Calculated properties

formula & symmetry & case & theory & remark & result \\
\hline
tetragonal zirconium trialuminide (100) & - & t$_{film}$ = 8.0 Å & DFT-r2SCAN & - & density of states within about 0.2 eV of the Fermi energy 0.496 states/eV per atom \\
CoAl$_{3}$ (11$\bar{2}$0) & R$\bar{3}$m, No. 166 & t$_{film}$ = 4.2 Å & DFT-PBEsol & - & density of states within about 0.2 eV of the Fermi energy 0.824 states/eV per atom; spin polarisation near the Fermi level -41.82 %; maximum site-projected spin moment 1.446 μB \\
ScCu$_{2}$N$_{2}$I & P$\bar{6}$m2, No. 187 & - & DFT-r2SCAN & - & density of states within about 0.2 eV of the Fermi energy 0.785 states/eV per atom \\
CoCuAl2 & - & (110) film, about 10 Å thick, with In for the outermost Al & DFT-PBE & - & density of states within about 0.2 eV of the Fermi energy 0.529 states/eV per atom \\
NbWCr$_{2}$N$_{2}$ (100) & P4/nmm, No. 129 & t$_{film}$ = 6.0 Å & DFT-PBE & doubtful & density of states within about 0.2 eV of the Fermi energy 0.658 states/eV per atom \\
IrPtSi2 & P21/m & (010) surface, 7.1 Å film & PW91 & - & density of states within about 0.2 eV of the Fermi energy 0.456 states/eV per atom \\
fcc copper (111) & - & t$_{film}$ = 8.3 Å & RPBE & - & density of states within about 0.2 eV of the Fermi energy 0.329 states/eV per atom \\
HfTi$_{2}$N$_{3}$ (10$\bar{1}$0) & P$\bar{3}$m1, No. 164 & t$_{film}$ = 10.6 Å & AM05 & - & density of states within about 0.2 eV of the Fermi energy 0.442 states/eV per atom \\
LiNiOS (11$\bar{2}$0) & P3m1, No. 156 & t$_{film}$ = 4.5 Å & DFT-PBE & - & density of states within about 0.2 eV of the Fermi energy 0.661 states/eV per atom \\
Al$_{3}$Sn (100) & I4/mmm, No. 139 & t$_{film}$ = 4.3 Å & revPBE+SOC & - & density of states within about 0.2 eV of the Fermi energy 0.437 states/eV per atom \\
TiMo (100) & Cmmm, No. 65 & t$_{film}$ = 6.3 Å & DFT-PBE & - & density of states within about 0.2 eV of the Fermi energy 1.540 states/eV per atom \\
TiNbC$_{2}$ (11$\bar{2}$0) & R$\bar{3}$m, No. 166 & t$_{film}$ = 6.2 Å & DFT-PBE & - & density of states within about 0.2 eV of the Fermi energy 0.549 states/eV per atom \\
Ruddlesden-Popper Ba$_{2}$RuO$_{4}$ (001) & - & t$_{film}$ = 20.0 Å & DFT-PBE & - & density of states within about 0.2 eV of the Fermi energy 0.653 states/eV per atom \\
TaVS5 & Pmm2 & sheet, 2 layers & optB88-vdW & - & density of states within about 0.2 eV of the Fermi energy 0.286 states/eV per atom \\
MgAl$_{5}$ (010) & C2/m, No. 12 & t$_{film}$ = 5.8 Å & DFT-r2SCAN & doubtful & density of states within about 0.2 eV of the Fermi energy 0.285 states/eV per atom \\
HfSeTe & P3m1 & sheet, 2 layers & PW91 & - & density of states within about 0.2 eV of the Fermi energy 0.218 states/eV per atom \\
HfRu & - & (110)-oriented film, thickness ≈ 9 Å, Zr substituted for the outermost Hf & DFT-PBE & - & density of states within about 0.2 eV of the Fermi energy 0.737 states/eV per atom \\
bcc molybdenum (110) & - & t$_{film}$ = 11.1 Å & DFT-r2SCAN & - & density of states within about 0.2 eV of the Fermi energy 0.742 states/eV per atom \\
HfTaC$_{2}$ (11$\bar{2}$0) & R$\bar{3}$m, No. 166 & t$_{film}$ = 4.8 Å & DFT-PBE & doubtful & density of states within about 0.2 eV of the Fermi energy 0.479 states/eV per atom \\
body-centered tetragonal indium (001) & - & t$_{film}$ = 6.8 Å & DFT (LDA) & doubtful: the k-mesh, or the interpolation on it, may be too coarse & density of states within about 0.2 eV of the Fermi energy 0.440 states/eV per atom \\
Pd2GeSi & Pmn21 & (100) surface, 3.5 Å film & DFT-r2SCAN & - & density of states within about 0.2 eV of the Fermi energy 0.411 states/eV per atom \\
Ti2SeS & Imm2 & (100) surface, 8.2 Å film & DFT-PBEsol & - & density of states within about 0.2 eV of the Fermi energy 0.845 states/eV per atom \\
LaRhGe$_{3}$ & I4mm, No. 107 & - & DFT (LDA) & - & density of states within about 0.2 eV of the Fermi energy 0.340 states/eV per atom \\
β-molybdenum diboride (11$\bar{2}$0) & - & t$_{film}$ = 4.5 Å & DFT-PBEsol & - & density of states within about 0.2 eV of the Fermi energy 0.336 states/eV per atom \\